Computed values

Formula & Space group & System & Theory & Remark & Result \\
\hline
InBP$_2$ & R3m & S at the P position (next to 3 B), doped with 6.25% sulfur & r²SCAN & doubtful: the result may have an error that comes from the set-up or the analysis & average distance from the impurity site to the 3 nearest atoms 2.462 angstrom \\
rutile GeO2 & P42/mnm & F substituting for O, 25% F & r²SCAN & doubtful & average distance from the impurity site to the 3 nearest atoms 2.264 angstrom \\
RbGaBiH & P3m1 & Te substituting for Bi, 11.1% Te & r²SCAN & doubtful: the k-mesh, or the interpolation on it, may be too coarse & average distance from the impurity site to the 3 nearest atoms 2.845 angstrom \\
AuTeH & P$\bar{1}$ & I at the Te position, 1 of 12 replaced & rVV10 & - & average distance from the impurity site to the 3 nearest atoms 2.821 angstrom; change in cell volume per atom 0.827 % \\